Simulation summary

Q: What does DFT (LDA) give for a (10-10) slab of calcium antimonide CaSb [#194] (film thickness 12.3 Å) (remark: doubtful: the cells may differ in a second way, such as a distortion that only some of them made, so their differences needn't come from the stated change)?
A: The work function φ is 3.2 eV.

Q: What does DFT-r2SCAN give for a (11-20) slab of magnesium nitride Mg<sub>3</sub>N<sub>2</sub> [#167] (film thickness 5.4 Å)?
A: The electron affinity χ is 2.4 eV.

Task: estimate the DFT-HSE06 result for a neutral zirconium monovacancy (15-fold site) in zirconium indium nitride Zr<sub>3</sub>InN [#63] (supercell of 30 atoms).
Answer: density of states within about 0.4 eV of the Fermi energy 0.472 states/eV per atom

Q: What does r2SCAN+SOC give for intermetallic Nb<sub>4</sub>V<sub>2</sub>Mo<sub>3</sub>(0001) [#164] (film thickness 16.3 Å)?
A: The work function φ is 3.9 eV.

Task: estimate the DFT-r2SCAN result for a neutral chlorine monovacancy in cesium chromium vanadium chloride CsCrVCl<sub>6</sub> [#149] (27 atoms per supercell, pure elements as reference).
Answer: defect formation energy 2.9 eV

Task: estimate the rev-vdW-DF2 result for the (100) surface of Ga4AlPSb4 [Imm2] (8.5 Å film).
Answer: electron affinity χ 4.3 eV

Q: What does DFT-PBEsol give for intermetallic TaMo<sub>10</sub>(100) [#12] (film thickness 11.2 Å)?
A: The specific surface energy is 3.6 J/m^2.

Task: estimate the DFT-PBEsol result for Sr<sub>2</sub>TeH<sub>2</sub>(100) [#139] (film thickness 8.2 Å).
Answer: valence band maximum below the vacuum level 2.4 eV

Q: What does DFT-HSE06 give for CaZnOS(11-20) [#186] (film thickness 7.5 Å)?
A: The avg. NN distance r<sub>NN</sub> is 2.044 angstrom, the geometric slab thickness excluding atomic radii is 5.902 angstrom and the shortest interatomic distance is 1.827 angstrom.

Q: What does DFT-r2SCAN give for a neutral scandium monovacancy (next to 5 Ag, 3 Ir and 6 Sc) in intermetallic Sc<sub>4</sub>IrAg<sub>3</sub> [#166] (supercell of 32 atoms)?
A: The density of states within about 0.4 eV of the Fermi energy is 0.676 states/eV per atom.

Task: estimate the DFT-PBEsol result for intermetallic Ba<sub>5</sub>RhAu<sub>2</sub>(010) [#55] (film thickness 13.4 Å) (remark: doubtful: the cells may differ in a second way, such as a distortion that only some of them made, so their differences needn't come from the stated change).
Answer: work function φ 2.4 eV

Task: estimate the DFT-PBEsol result for a neutral rhodium monovacancy in lanthanum rhodium silicide LaRhSi<sub>3</sub> [#107] (25 atoms per supercell, pure elements as reference).
Answer: defect formation energy 3.5 eV

Q: What does DFT-HSE06 give for intermetallic BaNiSn(001) [#198] (film thickness 13.7 Å)?
A: The calculated energy gap is 0.0 eV.

Task: estimate the DFT-HSE06 result for CrGeO<sub>4</sub>(110) [#109] (film thickness 4.4 Å).
Answer: largest atomic spin magnetic moment 1.748 μB

Task: estimate the MACE-MPA-0 (machine-learned potential) result for a neutral silver antisite on the antimony site (site 2 of 2) in AgSbTe<sub>2</sub> [#164] (36 atoms per supercell, pure elements as reference).
Answer: defect formation energy -0.3 eV

Task: estimate the MACE-MPA-0 (machine-learned potential) result for Sr<sub>2</sub>PdTeO<sub>6</sub> [#12].
Answer: formation energy from the elements -1.9 eV atom⁻¹